Computed values

1. Rb₄Ga₄Ge₁₉ in P4̄3n: r2SCAN meta-GGA density 5.26 g/cm³, energy above competing phases -73 meV/atom, cohesive energy 3.45 eV/atom
2. HfZrNbTe2 in I4mm, spin-orbit: if heavy: Eliashberg theory (on r2SCAN's linear response, with PBEsol's spin-orbit correction) coherence length without defects in r2SCAN, with any correction for spin-orbit coupling 1439 nm, product of λ and the phonons' mean square energy in r2SCAN, with any correction for spin-orbit coupling 115 meV²